| Crystal | Symmetry | Case | Method | Remark | Result |
|---|---|---|---|---|---|
| amorphous In-Ga-O with In:Ga = 3:1 | - | O atom (bonded to 1 In and 2 Ga; 3.60 Å from the defect) at an O vacancy (charge +2; the missing O was bonded to 2 In and 2 Ga; nearest metals Ga at 2.0 Å, Ga at 2.1 Å, In at 2.6 Å, In at 2.7 Å and In at 3.6 Å) | LAK on r²SCAN geometries | such values missed their lab check; a learned potential made the glass | electric quadrupole coupling constant C_Q of the O-17 nucleus 2.71 MHz |
| amorphous Ga-Zn oxide (Ga:Zn = 1:1) | - | Zn atom (neighbours O at 1.87, 1.89 and 2.02 Å; nearest metal Zn at 2.65 Å; 2.58 Å from the defect) at interstitial H (charge +1; as a hydroxyl; nearest metals Zn at 2.2 Å, Ga at 2.3 Å, Zn at 2.4 Å, Zn at 2.6 Å and Ga at 2.6 Å) | r²SCAN ΔSCF | not checked against measurements; a learned potential made the glass; without the cell's charged background, about 0.2 eV higher per unit of positive charge | ΔEB(Zn 2p) with respect to the pristine-film Zn average 0.92 eV |
| bixbyite scandium oxide | - | Mg_Sc–v_O, charge +1, on the Sc site with 6 O at 2.08 to 2.16 Å, atom: Mg with 5 O at 2.00 to 2.11 Å, part of the defect | PBEsol ΔSCF on r²SCAN geometries | such values missed their lab check, which had only other elements; the frozen core may make Mg's shifts 10 to 20% too large | Mg 2p core-level binding energy shift relative to substitutional Mg on the Sc site in charge state -1 0.41 eV |
| cyclo-[C(CH2CH3)CH2CH2CHCH] on Al-terminated Ni2Al3(10-11) | - | - | RPBE//rev-vdW-DF2 | the same calculation in rev-vdW-DF2 missed its lab check | formation energy referenced to gas-phase CH4 and H2 6.82 eV |
| Ni2Si | Pnma | free-standing 0.92 nm thick (010) film, 5 atomic layers | RPBE on rescaled r²SCAN geometries | - | electronic density of states at the Fermi energy, N(EF) 0.638 states/(eV atom) |
| Ge(100) (2×1) dimer surface, one OH and one H per dimer, OH on the same-side atom of successive dimers | - | reaction O-H* + TiCl4 → O-TiCl3* + HCl (first ligand exchange), A = 1.28 nm² per surface cell | rev-vdW-DF2//r²SCAN+rVV10 | r2SCAN+rVV10 missed its lab check on barriers | activation energy from the adsorbed state 0.69 eV; ETS relative to separated reactants -0.36 eV; Eb,rev referenced to the adsorbed products 0.35 eV; overall barrier height, largest energy difference between any state and a later, higher one, counting desorption 0.69 eV |
| Dy2O3 | Ia-3 | interstitial Pd, in the growth that favours it most, with chemical potentials relative to the elements of 0 eV for Pd | r²SCAN with HSE06 band edges | a lower state may be missing; the guest's 4f shell is frozen; not checked against measurements | formation energy E_f of the defect with charge +2 for a Fermi level at the top of the valence band -1.49 eV; formation energy E_f of the defect with charge +1 for a Fermi level at the top of the valence band 0.66 eV; formation energy E_f of the defect with charge 0 for a Fermi level at the top of the valence band 3.51 eV; formation energy E_f of the defect with charge -1 for a Fermi level at the top of the valence band 8.70 eV; formation energy E_f of the defect with charge -2 for a Fermi level at the top of the valence band 12.83 eV; defect formation energy with EF halfway between the VBM and CBM 3.38 eV |
| adsorbed MoCl5 on Si-terminated Mo3Si(110) carrying 17.7 pre-adsorbed Mo per nm² | - | in-plane cell area 1.35 nm² | RPBE//rev-vdW-DF2 | the same calculation in rev-vdW-DF2 missed its lab check on clean surfaces; an adsorbed state may be short-lived; it may split as it lands | adsorption energy ΔE_ads (exothermic negative) -5.97 eV |
| aqueous cleavage of the Si-O bond of Si(OSiH3)2(O⁻)-OSiH3 (a cluster model of SiO2 in an alkali) by HF | - | explicit solvation by 3 further H2O, 1 mol dm⁻³ etchant, by an associative mechanism | PBE0-D3(BJ)/SMD//B3LYP-D4 | this method missed its lab check | Gibbs free energy of association of the separated reactants into the reactant complex at 25 °C -33.5 kJ/mol; relative Gibbs energy of TS1 (Si-F formation, 25 °C, separated reactants taken as zero) -3.2 kJ/mol; free energy of the adduct intermediate relative to the isolated reactants at 25 °C -21.2 kJ/mol; ΔG of TS2 vs. separated reactants (Si–O cleavage, 25 °C) 21.6 kJ/mol; Gibbs energy ΔG of the post-reactive complex relative to the reactants at infinite separation (25 °C) -24.9 kJ/mol |
| second intermediate in the aqueous cleavage of the Si-Ge bond of SiH-Ge at a corner of a ten-atom cage cut from silicon and capped with H, as on a (111) face, with Si elsewhere (a cluster model of SiGe) by HF | - | 3 further explicit waters, etchant at 1 mol/L, associative path; at this point: with the bond broken and a new group on the center | B3LYP-D4/C-PCM | - | distance between the central Si and the leaving Ge 3.682 Å; interatomic distance between Si and F in the new bond 1.674 Å; angle between the newly bound group and the leaving group at the reaction center 171 deg |
| zinc-blende ZnTe | - | Gd_Zn defect | r²SCAN+rVV10 with HSE06 band edges | this method missed its lab check | max. stable charge state q 1 e; lowest stable charge state -1 e |
| amorphous In-Zn-O with In:Zn = 1:1 | - | Zn atom (bonded to 4 O; 2.54 Å from the defect) at an O vacancy with one H 2.0 Å away (charge -1; as H on metal; the missing O was bonded to 1 In and 3 Zn; the metals nearest to the vacant site are In at 1.6 Å, Zn at 1.9 Å, Zn at 2.1 Å, Zn at 2.6 Å and Zn at 3.3 Å) | HSE06 on r²SCAN geometries | such values missed their lab check; a learned potential made the glass; it may ionize in a larger cell; metals trap two of the electrons, and in HSE06 such forms are almost never as stable as charge +1 | ⁶⁷Zn NMR quadrupolar coupling parameter C_Q 22.5 MHz |
| baddeleyite-type hafnium oxide | - | Ti_Hf–N_i, total magnetic moment 0 μB for q = +3 and 1 μB for q = +2, metastable configuration at q = +2 | HSE06 hybrid DFT | it has rearranged away from the named sites; from an extrapolated curve; such barriers missed their lab check, and real ones can be far lower | height of the crossing point above the initial-state minimum in the configuration coordinate diagram, electron capture at q = +3 0.53 eV |
| rutile tin dioxide | P42/mnm | Nb_Sn–v_Sn, lowest formation energy configuration for each q | HSE06 hybrid DFT | not checked against measurements | Ω_rel for q = -2 with EF at the valence-band maximum 6.9 Å3; relaxation volume in charge state -2 with the Fermi level at the conduction band minimum -10.7 Å3 |
| amorphous In-Ga-Zn oxide (In:Ga:Zn = 3:1:1) | - | In atom (bonded to 5 O; 3.98 Å from the defect) at an O vacancy with one H 2.7 Å away (charge -1; as H on metal; the missing O was bonded to 2 In and 1 Ga; the metals nearest to the vacant site are In at 1.5 Å, Ga at 1.7 Å, In at 2.9 Å, Zn at 3.2 Å and In at 3.3 Å) | r2SCAN meta-GGA | not checked against measurements; a learned potential made the glass; metals trap two of the electrons, and in HSE06 such forms are almost never as stable as charge +1; includes a lasting rearrangement of the glass; without the cell's charged background, about 0.2 eV higher per unit of positive charge; with the core hole its sign may differ | initial-state In 1s binding energy relative to the average for indium in the defect-free film 0.13 eV; initial-state indium 1s core-electron binding energy minus that of the same atom without the defect -0.25 eV |
| 4H-silicon carbide | - | Ti_i defect, 4H, q = +2, S = 2/2, phonon–free-carrier scattering neglected, nd = 1×10²⁰ cm⁻³, isotropic average | PBEsol (partly with r²SCAN force constants) + T-matrix and Boltzmann transport | the same calculation in r2SCAN missed its lab check on dopants that give free carriers; the defect's scattering is probably a little low; leaves out scattering by the defect's spin or reorientation; from a small supercell, whose images affect the defect strongly; the force constants are rough | kL (T = 200 K) 350 W/m·K; kL (T = 400 K) 147 W/m·K; kL (T = 600 K) 99.3 W/m·K |
| clean NiAl(110) surface | - | ordered monolayer of the phosphonic acid C12H24F3O3P (R-PO(OH)2 → RPO3H* + ½ H2, R = 12,12,12-trifluorododecyl), areal density 4.33 nm⁻², 1-molecule supercell | BEEF-vdW on rev-vdW-DF2 geometries | this kind of calculation missed its lab check; such changes were mostly too negative | coating-induced work function change -0.12 eV |
| 2H-aluminum nitride | - | Pt_Al defect, charge -2, spin 1/2, about C1 symmetry, nucleus: N with 4 Al at 1.88 to 1.91 Å, 3.21 Å from the atom with the most spin | r²SCAN on HSE06 geometries | in a test radical the isotropic part was over 25% off the all-electron value | ¹⁴N Fermi contact hyperfine constant 7.78 MHz; dipolar hyperfine coupling T of ¹⁴N (A∥ = A_iso + 2T) 1.13 MHz |
| hexagonal La2O3 | P-3m1 | Sr on La's site next to a vacancy of O, charge 0, spin 1/2, on the O site with 6 La at a mean 2.73 Å, about Cs symmetry, nucleus: La with 7 O at 2.36 to 2.72 Å, 6.18 Å from the atom with the most spin | PBEsol on HSE06 geometries | - | integrated spin magnetization in the atom's Voronoi volume 0.001 electrons |
| monoclinic gallium oxide | - | Ni_Ga defect, octahedral Ga site, +1 charge state, free-carrier scattering neglected, defect concentration 1×10²⁰ cm⁻³, directionally averaged | PBEsol (partly with r²SCAN force constants) + T-matrix and Boltzmann transport | the same calculation in r2SCAN missed its lab check on dopants that give free carriers; the defect's scattering is probably a little low; the change in the bonds probably reaches beyond the atoms calculated; probably a little high, from the phonon mesh | lattice thermal conductivity reduction at 300 K 6.7 %; excess thermal resistivity at 300 K 4.2 m K/kW |
| YAG (YAG) | - | Cr_i defect | r²SCAN with HSE06 band edges | a lower state may be missing; an unsure finite-size correction | zero-phonon energy for hole capture at a centre of charge +2 3.49 eV; relaxation energy for hole capture in charge state +2 1.66 eV; average phonon energy ⟨ħω⟩ for hole trapping at a defect of charge +2 61 meV; lower limit of the Huang-Rhys parameter for hole capture at q = +2 27.0; classical barrier ΔEb for non-radiative hole capture in the +2 charge state 0.50 eV; free-to-bound emission linewidth at 300 K (hole capture in charge state +2) 0.83 eV |
| wurtzite gallium nitride | P63mc | Mn_Ga–F_i, charge +2, spin 1/2, about Cs symmetry, nucleus: Ga with 4 N at 1.93 to 2.04 Å, 3.24 Å from the atom with the most spin, mean of 2 alike | PBEsol on HSE06 geometries | may be spin-contaminated; the isotropic part lacks core polarization | isotropic hf interaction constant a of ⁶⁹Ga 42.8 MHz; b(⁶⁹Ga) (axial hf term, A∥ = a + 2b) 2.75 MHz |
| CH on the Al/Co-terminated (110) surface of CoAl at an initial AlCl coverage of 4.4 nm⁻² | - | in-plane cell area 0.91 nm² | r²SCAN+rVV10//rev-vdW-DF2 | the same calculation in rev-vdW-DF2 missed its lab check on clean surfaces; the slab's lower magnetic state isn't used | formation energy referenced to gas-phase CH4 and H2 0.91 eV; adsorption energy relative to that on the clean surface (positive = destabilized) 0.02 eV |
| Ru(0001), with a quarter layer of O in hcp hollows (2×2) | - | Cl atom (bonded to Nb; one of 2 alike) of intact adsorbed NbCl5, coverage 0.99 per nm² | r²SCAN+rVV10 | - | d(Cl–Nb) 2.33 Å; height z (z = 0 at the top heavy atom of the adsorbate-free surface) 3.7 Å |